Ni/Si-terminated NiSi(010) with F in a subsurface interstitial position, axis convention b < a < c, 5.2 F atoms per nm² (3 per cell), most weakly bound atom in the most stable subsurface site at 2.15–4.3 Å, other atoms of the layer left on the surface; rev-vdW-DF2; vertical position of F above the clean surface's outermost atoms -2.13 Å; d_min(F–Si) 1.69 Å; d_min(F–Ni) 2.06 Å; distance d_F–F to the nearest neighbouring F of the overlayer 4.37 Å; Bader net atomic charge Q(F) -0.90 e
atomic F on the W(110) surface, the most weakly bound atom of an adsorbed layer of 10.5 F atoms/nm² (6 per cell), with the others left on the surface, most stable site; rev-vdW-DF2; vertical position of F above the clean surface's outermost atoms 1.69 Å; d_min(F–W) 2.11 Å; F–F separation to the closest fluorine atom 2.56 Å; distance d_F–F to the nearest neighbouring F of the overlayer 2.56 Å; Bader net atomic charge Q(F) -0.65 e
subsurface interstitial F under the Al-terminated NiAl(100) surface, 1.5 F atoms/nm², most stable site 2.15 to 4.3 Å deep; rev-vdW-DF2; vertical position of F above the clean surface's outermost atoms -4.15 Å; d_min(F–Al) 1.84 Å; d_min(F–Ni) 2.08 Å; Bader net atomic charge Q(F) -1.00 e